At the r2SCANh level, half-Heusler LiMgP (F-43m) shows a formation energy of -0.92 eV per atom.
According to HSE06, GdNiO2 (C2/m) has a formation energy of -2.47 eV per atom.
At the r2SCAN level, GeMo2N4 (Pmn2_1) shows a formation energy of -0.37 eV per atom.
At the r2SCAN level, RbSr2AsI2 (P-3m1) shows a formation energy of -1.69 eV per atom.
According to r2SCAN, Co6NiPt (Fm-3m) has a formation energy of -0.02 eV per atom.
According to r2SCAN, Ag2ZnO4 (Fd-3m) has a formation energy of -0.34 eV per atom.
According to r2SCAN, Ga5Ge2 (Cmce) has a formation energy of 0.05 eV per atom.
At the r2SCAN level, ZrNb5C6 (C2/m) shows a formation energy of -0.70 eV per atom.
At the r2SCAN+U+rVV10 level, VWO5 (P4/n) shows a formation energy of -2.26 eV per atom.
At the r2SCAN+rVV10 level, ScAg3Sb2 (P4mm) shows a formation energy of -0.33 eV per atom.
At the r2SCAN+rVV10 level, ZrTaVO7 (P21/m) shows a formation energy of -3.08 eV per atom.
According to r2SCAN, BaB2 (P63/mmc) has a formation energy of -0.25 eV per atom.
At the r2SCAN level, Y6Co13Cu5 (P-3m1) shows a formation energy of -0.13 eV per atom.
According to r2SCAN+U, Ni2SiO5 (P-1) has a formation energy of -1.67 eV per atom.
At the r2SCAN level, fcc germanium shows a formation energy of 0.58 eV per atom.
According to PBEsol, NbVMoAu (P4/nmm) has a formation energy of -0.05 eV per atom.
At the r2SCAN level, Al2Ge2O7 (P2/m) shows a formation energy of -2.48 eV per atom.
According to PBEsol, Nb2Mn3Be (R-3m) has a formation energy of -0.18 eV per atom.
At the r2SCAN+rVV10 level, CaCd7Al4As4S8 (R3m) shows a formation energy of -0.84 eV per atom.
According to r2SCAN, NiFeCrO4 (Imma) has a formation energy of -1.88 eV per atom.
At the r2SCAN+rVV10 level, Cu2ZnFeAl3Te8 (P-42_1m) shows a formation energy of -0.36 eV per atom.
At the r2SCAN level, La3SnTe2 (P-3m1) shows a formation energy of -1.56 eV per atom.
According to r2SCAN+rVV10, CsRbKAuPb3Sn (Pmn2_1) has a formation energy of -0.36 eV per atom.
According to r2SCAN, Rh2GeS5 (P-1) has a formation energy of -0.50 eV per atom.